Computed values

Interstitial Fe in diamond-cubic Ge in Fd-3m (at the measured lattice, charge +1, spin 3/2, about C3v symmetry, nucleus: Ge with 4 Ge at 2.45 to 2.53 Å and 1 Fe at 2.79 Å, 2.79 Å from the atom with the most spin, mean of 3 alike) was studied in DD-PBE0 on HSE06 geometries (remark: the isotropic part lacks core polarization), where its isotropic ⁷³Ge hyperfine constant equals -3.93 MHz and its ⁷³Ge axial hyperfine parameter b (defined by A∥ = a + 2b) equals -0.52 MHz.